Simulation summary

According to PBEsol, MoP [P-6m2] (+4.5% biaxial strain in the (10-10) plane, other dimensions held) has a mean nearest-neighbour distance of 2.499 Å, a minimum first-shell distance around Mo of 2.499 Å and a d_max from Mo to its first coordination shell of 2.526 Å.